Computed values

crystal	system	theory	remark	result
product complex for the gas-phase silylation reaction Ta(CH3O)5 + SiH4 → Ta(CH3O)4(SiH3) + CH3OH	spin multiplicity 1	PW6B95-D3(BJ)//ωB97X-D3(BJ)	not checked against measurements	ΔH(298 K) relative to separated reactants 73.6 kJ mol⁻¹
zinc blende ZnO with Se on 8.33% of the anion sites	stress-free, Zn48O44Se4 cell	LDA	not checked against measurements	total energy difference with respect to the wurtzite phase 17.1 meV per formula unit
carbon-doped GaP (F-43m) with a dopant concentration of 3.9×10²⁰ atoms/cm³ (1.56% of the phosphorus replaced)	periodically repeated neutral dopants, lattice constants fixed at the undoped r2SCAN values, no SOC	r2SCAN	the same calculation in HSE06 missed its lab check	m_opt (pristine host, rigid-band model, equal hole density) 0.440 m0; ħω_p (unscreened, undoped host in the RBA, equal hole density) 1.10 eV
(100)-oriented β-ZrF4 surface	ligand transfer F* + Ga(CH3)3 → CH3* + GaF(CH3)2, which hands CH3 to a top Zr atom (originally bonded to 6 F), A = 1.54 nm² per surface cell	rev-vdW-DF2//r2SCAN+rVV10	r2SCAN+rVV10 missed its lab check on barriers; a higher saddle may lie on the way; a lower path may exist	ΔE‡ relative to the adsorbed state 0.17 eV; energy of the TS referenced to the separated reactants -0.48 eV; transition-state energy relative to the adsorbed products 0.17 eV